substitutional Ir on the Ni site in amorphous Ni<sub>55</sub>W<sub>45</sub>, site-averaged | RPBE on r²SCAN geometries (remark: not checked against measurements; a learned potential made the glass; sites were chosen for an easy hop of the host's atom) | energy gained on bringing a Ni vacancy from far away to a neighbouring site: 0.08 eV | jump barrier into an adjacent nickel vacancy: 0.86 eV